crystal	symmetry	system	theory	remark	result	measured
orthorhombic SrPd3Ge	Imma, No. 74	-	vdW-DF-cx	-	density of states within about 0.2 eV of the Fermi level 0.416 states/eV per atom	-
rhombohedral Nb2PtCo3	R-3m, No. 166	-	r2SCAN	-	density of states within about 0.2 eV of the Fermi level 1.373 states/eV per atom	-
cubic MnAl	Pm-3m, No. 221	(001) plane strained biaxially by +2.4%, remaining dimensions unchanged	r2SCAN	-	density of states within about 0.2 eV of the Fermi level 0.501 states/eV per atom; mean Fermi velocity 5.571 10⁵ m/s; spin polarisation near the Fermi level -44.25 %; largest spin moment on one atom 3.469 μB	unstrained MnAl (τ, P4/mmm): ordered moment = 1.94 μB (for Mn)
ScNi2Ga7	I4/mmm	-	AM05	-	density of states within about 0.2 eV of the Fermi level 0.276 states/eV per atom	-
rhombohedral BaAgBr6	R-3m, No. 166	-	r2SCAN	-	density of states within about 0.2 eV of the Fermi level 0.350 states/eV per atom	-
orthorhombic ScHfZrTi5	Amm2, No. 38	-	PBEsol	doubtful: the average over energy may be far from the value at the Fermi level itself, and can even change the other way	density of states within about 0.2 eV of the Fermi level 0.905 states/eV per atom	-
AlGa	Cmcm	on the lattice of AlSb	WC	doubtful	density of states within about 0.2 eV of the Fermi level 0.666 states/eV per atom; mean Fermi velocity 8.287 10⁵ m/s	-
tetragonal Sc5Ag4In	P4/mmm, No. 123	-	LDA	-	density of states within about 0.2 eV of the Fermi level 0.893 states/eV per atom	-
tetragonal LaBi	P4/mmm, No. 123	3 GPa	HSE06	-	density of states within about 0.2 eV of the Fermi level 0.453 states/eV per atom	-
trigonal Y3PSb2	P-3m1, No. 164	-0.75% equibiaxial strain in (0001)	HSE06	-	density of states within about 0.2 eV of the Fermi level 0.118 states/eV per atom; energy relative to the unstrained cell 1.140 meV/atom; mean in-plane stress, positive in tension -0.900 GPa	-
rhombohedral As4Te3	R-3m, No. 166	-	HSE06	-	density of states within about 0.2 eV of the Fermi level 0.058 states/eV per atom	-
orthorhombic NiCuAl	Imma, No. 74	-	MS-PBEl	-	density of states within about 0.2 eV of the Fermi level 0.481 states/eV per atom	-